We ran DFT (PBEsol) on Cu2CdTiS4 (I-42m) (-1.5% biaxial strain in the (110) plane) and found that its energy relative to the unstrained structure is 2.935 meV per atom and its mean in-plane normal stress in the tension-positive convention is -1.607 GPa.